Calculated properties

optB88-vdW predicts that HfNiGa [P$\bar{6}$2m] has a mean atomic volume of 15 Å³/atom.